Calculations on an isolated sheet of CaS₂O₆ with DFT-LDA yield an ionization potential of 8.33 eV.
With GGA-PBEsol, we obtain for the (10-11) facet of Mn₃Cr₂V₄ (space group P-3m1) (12.6 Å slab) a work function of 3.96 eV.
Calculations on a neutral zinc vacancy defect (site 4 of 4) in Zn₄Mg₃Se₇ (space group R3m) (calculated in a cell of 42 atoms) with HSE (remark: doubtful) yield a calculated widest gap near the Fermi level of 2.223 eV.
Calculations on the (11-20) facet of AlTi₄SiN₂ (space group P-6m2) (4.4 Å slab) with GGA-PBEsol yield a surface energy of 2.40 J/m².
With GGA-PBEsol, we obtain for the (111) facet of fluorite-type NpH₂ (5.9 Å slab) (remark: not the ground state) a density of states within about 0.2 eV of the Fermi level of 1.555 states/eV per atom, a spin polarisation near the Fermi level of 92.91 % and a largest spin moment on one atom of 3.000 μB.
Calculations on the (0001) facet of Ni₂Se₃ (space group R-3c) (13.0 Å slab) with DFT-LDA (remark: doubtful: it includes the strain energy of another functional's geometry) yield a surface energy of 0.31 J/m².
With GGA-PBEsol, we obtain for neutral antisite aluminum on the phosphorus sublattice in AlGa₄N₄P (space group Imm2) (50-atom cell, chemical potentials of the pure elements) a formation energy of 1.75 eV.
Calculations on the (10-10) facet of FePdTe₂ (space group P-3m1) (10.3 Å slab) with r²SCAN+rVV10 (remark: doubtful: it includes the strain energy of another functional's geometry) yield a surface energy of 0.64 J/m².
Calculations on substitutional lead on the gallium site (next to 6 Ga, 1 Pd and 7 Ru) in Ga₆PdRu₅ (space group C2/m) (sublattice concentration 1/12) with GGA-PBEsol yield a density of states within about 0.4 eV of the Fermi level of 0.565 states/eV per atom.
Calculations on the (110) facet of Al₄CuPdSc₂ (space group Amm2) (8.8 Å slab) with optB86b-vdW yield a work function of 4.43 eV.
Calculations on AuPt₄Cu₄ (space group Imm2) with r²SCAN yield a volume of 14.0 Å³ per atom.
With HISS, we obtain for the (11-20) facet of Ta₃HfC₂As₂ (space group P3m1) (6.6 Å slab) a work function of 4.24 eV.